amorphous InGaZnO4 quenched at 3 K/ps, O atom (bonded to 1 Ga and 3 Zn; 3.16 Å from the defect) at an O vacancy holding one H (charge +1; as H on metal; the missing O was bonded to 2 Ga and 1 Zn; nearest metals Ga at 1.7 Å, Zn at 1.8 Å, Ga at 2.1 Å, Zn at 3.6 Å and In at 3.6 Å) by DFT-r2SCAN (remark: not checked against measurements; a learned potential made the glass; includes a lasting rearrangement of the glass; without the cell's charged background, about 0.2 eV higher per unit of positive charge; with the core hole its sign may differ) => O 1s binding energy shift without final-state effects, relative to the O average in the defect-free film 0.33 eV, change in the atom's initial-state O 1s binding energy on introducing the defect 0.00 eV
amorphous phase of SiO2, one Cl2 molecule, most stable location in one simulation box, center-to-nearest-atom distance in undisturbed glass: 3.43 Å, shortest contact: Cl···O 2.90 Å by rev-vdW-DF2 on r2SCAN+rVV10 geometries (remark: not checked against measurements; a learned potential made the glass) => E_sol (vs. free gas, < 0 if bound) -0.60 eV
bare Ru(0001) surface, reaction Ru(dmbd)(CO)3 → Ru(dmbd)(CO)3* (between the inhibitors; Ru(dmbd)(CO)3 = tricarbonyl(2,3-dimethylbutadiene)ruthenium) at a full inhibitor layer of pyridine (bound by pyridine → pyridine*; 2.5 per nm²), 1.57 nm² supercell, gas pressure 10 Pa by transition-state theory on optB88-vdW//r2SCAN+rVV10 (remark: not checked against measurements; from a constrained structure, not a true saddle; the inhibitors move aside, over an unknown barrier; the top may be a constrained point on the way into the layer; with estimated vibrations) => log10[k(250 °C)/s⁻¹] for the adsorbed precursor state reacting -2.0
baddeleyite-type HfO2, silicon at the hafnium position, minimum-energy configuration at every charge state by DFT-HSE06 (remark: not checked against measurements) => relaxation volume in charge state 0 -0.2 Å3, biaxial strain coefficient of the formation energy, (001) plane, tensile strain positive, charge state q = 0 86 meV/%, slope of defect formation energy vs. axial tensile strain, uniaxial stress in the [100] direction, q = 0 -35 meV/%